Computed values

Calculations on Ti4Fe5Al in #123 with PBEsol yield an energy of formation of -0.5 eV per atom. Calculations on an isolated sheet of HfSTe in #11 (2 layers) with r2SCAN+rVV10 yield an electron affinity of 4.9 eV.